Simulation summary

At the DFT-r2SCAN level, orthorhombic NbWPd₆ (Pmm2) shows a V/N of 15.0 Å^3/atom.

According to r2SCAN+rVV10, NaSrAg2Te4 (I4mm) has a V/N of 27.8 Å^3/atom.